Simulation summary

α-cristobalite SiO2(101) slab bearing 4.9 single silanols (≡Si-OH) per square nanometer of surface, band of the Hf-N stretch of N bonded to two C and Hf (mixed with the rock of CH3 bonded to N; one mode per cell) at the reacting site after the step O-H* + HfCp(NMe2)3 → O-Hf(C5H5)(NMe2)2* + HNMe2, 1.6 nm² cell / DFT-PBEsol (remark: the product may have lower forms) / avg. bond length (stretching bonds) 2.006 Å
dimerized Si(100) slab (2×1 reconstruction, one terminal H per dimer atom), band of the antisymmetric C-H stretch of CH3 bonded to N (the lower in wavenumber of 2 such; 5 modes per cell) at the reacting site after the step Si-H* + HfCp(NMe2)3 → Si-Hf(C5H5)(NMe2)2* + HNMe2, 1.2 nm² cell / rev-vdW-DF2 (remark: the product may have lower forms) / avg. bond length (stretching bonds) 1.110 Å